* Cl6 Ge1 Li2 Pb1 (R3, No. 146), Li-site Ni (NiLi) (site 1 of 2), 1 out of 6: DFT (PBEsol) substitution energy 4.03 eV
* ordered In0.2Al0.8As0.8Sb0.2 (R3m, No. 160), neutral As-on-Sb antisite defect (AsSb), 40-atom supercell, elemental reference states: PET-OMat-S+D3(BJ) (machine-learned potential) defect formation energy -0.83 eV
* Nb3Si5C8 (P3m1): HSE12 density of states within about 0.4 eV of the Fermi level 0.216 states/eV per atom
* B4 Ce1 Ni1 (I4/mmm, No. 139), neutral Ce-site vacancy (VCe) (21-fold site), 24 atoms/cell: hybrid DFT (HSE06) density of states within about 0.4 eV of the Fermi level 0.397 states/eV per atom